LDA on r²SCAN+rVV10 geometries run on m-Hf0.5Zr0.5O2 (001) slab in vacuum (P21/c, 6 cation layers), Hf and Zr in alternate planes, 2×1 cell, bare, doped with 1 Ba for Hf and 1 O vacancy per 53 Å² cell, dopants in the second cation layer at the face with the lower vacuum level before doping (remark: not checked against measurements) finished: E_sol(Ba) per Ba, rocksalt BaO absorbed, monoclinic HfO2 expelled = 0.147 eV per Ba, doping-induced change in the vacuum-level step (face with the higher undoped vacuum level minus face with the lower) = 0.34 eV